First-principles data

crystal, space group, method, remark, mixing enthalpy with respect to Immm Cs5ClI4 and Immm K5ClI4 [meV/atom]
Cs4KClI4, Immm, MACE-MPA-0 (machine-learned potential), doubtful: the cell and its end members may not have kept one structure, 6.495